First-principles data

ZnAu2F12 (space group C2/c)
functional: r2SCAN
shear modulus μ: 15.9 GPa
E-modulus: 40.5 GPa
Poisson's coefficient ν: 0.28
D_calc: 5.82 g/cm³
bulk modulus B: 29.1 GPa
universal anisotropy factor AU: 0.43

CaNi2Al3 (space group #63)
functional: r2SCAN
shear modulus μ: 47.6 GPa
E-modulus: 122 GPa
Poisson's coefficient ν: 0.28
D_calc: 4.00 g/cm³
bulk modulus B: 86.0 GPa
universal anisotropy factor AU: 1.5